Tc₂VW [Fm3̄m, No. 225] by PBEsol → volume 14.2 Å³ per atom
(C2H6)(CH4)(HCl)2(PCl2F) [P1], (011) surface by r²SCAN+rVV10 → surface energy σ 0.07 J m-2